Computed values

B2NAs in C2/m, -1% biaxial strain in the (001) plane / r2SCAN meta-GGA / N(E) within ~0.2 eV of EF: 0.122 states/eV per atom
Mn2Ni4InGa in R-3m, -2.4% uniaxial strain along [1-100] / DFT (PBEsol) / N(E) within ~0.2 eV of EF: 0.654 states/eV per atom / spin polarisation near the Fermi level: -28.56 % / largest atomic spin magnetic moment: 3.347 μB / strain energy: 2.893 meV atom⁻¹ / σ_uniaxial (tensile > 0): -2.911 GPa
Al2Hf5C3 in R-3m, rhombohedral, -3.6% biaxial strain in the (0001) plane / SCAN (remark: doubtful) / N(E) within ~0.2 eV of EF: 0.280 states/eV per atom
HfSe2 in P6_3/mmc, hexagonal / revTPSS (remark: doubtful) / N(E) within ~0.2 eV of EF: 0.173 states/eV per atom
Al2ZnSiO6 in P4/mmm, tetragonal / DFT (PBE) / N(E) within ~0.2 eV of EF: 0.142 states/eV per atom
ordered Sn0.75Ge0.25 in C2/m, monoclinic / DFT (PBEsol) / N(E) within ~0.2 eV of EF: 0.450 states/eV per atom
MoRu2Ge2Si4 in Cm, monoclinic / DFT (PBE) / N(E) within ~0.2 eV of EF: 0.362 states/eV per atom
CsCl-type AgMg / AM05 / N(E) within ~0.2 eV of EF: 0.286 states/eV per atom / mean Fermi velocity ⟨vF⟩: 13.00 10⁵ m/s / intraband plasma frequency ωp (isotropic average): 8.552 eV / directionally averaged resistivity–mean free path product: 9.149 10⁻¹⁶ Ω m²